First-principles data

Q: What does r2SCAN give for the complex formed by H at an interstitial site and H at an interstitial site (Hᵢ–Hᵢ) in monoclinic hafnium oxide (total magnetic moment 1 μB for q = +1 and 0 μB for q = 0, metastable configuration at q = +1) (remark: one charge is never the lowest (negative U); one vibration describes it poorly; such barriers missed their lab check, and real ones can be far lower)?
A: The classical capture barrier from the configuration-coordinate curves (electron capture at charge +1) is 0.04 eV.

Q: What does DD-r²SCAN give for S on Si's site next to interstitial C in diamond cubic Si (Fd-3m) (net spin 1 μB at charge +1 and 0 μB at charge 0) (remark: the same atoms are lower as another defect; such barriers missed their lab check, and real ones can be far lower)?
A: The classical capture barrier from the configuration-coordinate curves (electron capture at charge +1) is 1.87 eV, the Marcus capture barrier (electron capture at charge +1) is 1.76 eV and the Marcus capture barrier (hole capture at charge 0) is 0.01 eV.

Task: estimate the r2SCAN result for Ag at an interstitial site (Agᵢ) in α-gallium nitride (spin magnetic moments of 1 and 0 μB in charge states +2 and +1, respectively) (remark: one charge would lose its carrier to a band; such barriers missed their lab check, and real ones can be far lower).
Answer: classical capture barrier from the configuration-coordinate curves (hole capture at charge +1) 0.18 eV

Q: What does DD-r²SCAN give for Cr on Zr's site in monoclinic ZrO2 (P21/c) (net spin 1 μB at charge +1 and 2 μB at charge 0) (remark: the host also self-traps holes; such barriers missed their lab check, and real ones can be far lower)?
A: The classical capture barrier from the configuration-coordinate curves (hole capture at charge 0) is 0.00 eV and the Marcus capture barrier (hole capture at charge 0) is 0.00 eV.